DFT results

formula, space group, system, method, conduction-band effective mass [mₑ]
MgLi2SnS4, I-42m, -, HSE06 hybrid DFT, 0.34
KYHfTiO6, F-43m, at a pressure of 2 GPa, HSE06 hybrid DFT, 0.50